Task: estimate the ωB97M-V//ωB97X-D3(BJ) result for the gas-phase dissociative electron attachment e⁻ + Ta(NMe2)4 → Ta(NMe2)3⁻ + NMe2 (remark: not checked against measurements).
Answer: thermochemical threshold at 0 K 3.77 eV

Task: estimate the ωB97M-V//ωB97X-D3(BJ) result for the gas-phase dissociative ionization e⁻ + Al(SiMe3)Cl → Al(SiMe3) + Cl⁺ + 2 e⁻ (remark: not checked against measurements).
Answer: thermochemical threshold at 0 K 16.96 eV

Q: What does CCSD(T)//ωB97X-D3(BJ) give for the OH + H⁺ + 2e⁻ channel in the electron ionization of gas-phase H2O (remark: not checked against measurements)?
A: The thermochemical threshold at 0 K is 18.64 eV.

Q: What does B2GP-PLYP-D3(BJ)//ωB97X-D3(BJ) give for the gas-phase dissociative electron attachment e⁻ + NHBr → NBr⁻ (as loosely held pieces) + H (remark: not checked against measurements)?
A: The thermochemical threshold at 0 K is 2.06 eV.